BaCoSO in Cmcm, No. 63, biaxially strained by +2% in the (100) plane by WC -> magnetic moment 0.75 μB per atom